DFT results

* Ta4Nb3 [R-3m], (0001)-oriented surface, d_slab = 13.2 Å: DFT-r2SCAN average distance from each atom to its closest neighbor 2.722 Å, film thickness measured between the outermost atomic centers 11.60 Å, shortest interatomic distance 2.531 Å